| Formula | Theory | Remark | Result |
|---|---|---|---|
| Zn on Mo's site in free-standing monolayer 2H-MoS2 | r2SCAN+rVV10 | not checked against measurements | E_form (neutral, hcp Zn and bcc Mo references) 5.42 eV |
| substitutional defect In_Se in an unsupported 2H-WSe2 sheet one monolayer thick | HSE06 | a lower bound, as the guest's own compounds aren't counted; not checked against measurements | formation energy of the neutral defect (W-rich, In from solid In) 2.32 eV; formation energy of the neutral defect (Se-rich, In from solid In) 3.29 eV |
| La on W's site in free-standing monolayer 2H-WS2 | rev-vdW-DF2 | a lower bound, as the guest's own compounds aren't counted; not checked against measurements | formation energy when neutral (W-rich, with La from double-hcp La) 2.44 eV; formation energy when neutral (S-rich, with La from double-hcp La) -0.05 eV |
| chlorine on the nitrogen site in freestanding monolayer h-BN | rev-vdW-DF2 | depends on the cell's size; not checked against measurements | formation energy when neutral (from Cl2 gas and N2 gas) 4.46 eV |
| chromium atom replacing molybdenum next to a missing tellurium atom in a free-standing 2H-MoTe2 monolayer | r2SCAN+rVV10 | not checked against measurements | formation energy when neutral (from bcc Cr, bcc Mo and solid Te) 2.68 eV |
| Ti on Pt's site in free-standing monolayer 1T-PtSe2 | r2SCAN+rVV10 | not checked against measurements | formation energy when neutral (from hcp Ti and fcc Pt) -2.12 eV |